DFT results

When Ni at the [1-210](10-13) STGB in hcp Ru (tilt axis [1-210], boundary plane (10-13)) (solute swapped for a Ru atom 1.3 Å from the plane of the boundary, one per 0.67 nm² of boundary area) is calculated with r²SCAN (remark: this method missed its lab check), the segregation energy from substitutional solution in bulk ruthenium (negative when the solute is bound) is -0.45 eV.